Y6WS12 in R-3, -2.4% biaxial strain in the (0001) plane
functional: DFT-LDA
conduction-band effective mass: 0.62 mₑ

Sr2MgAl7 in P-4m2
functional: GGA-PBEsol
softest optical mode frequency at q = 0 (negative if unstable): 58.70 1/cm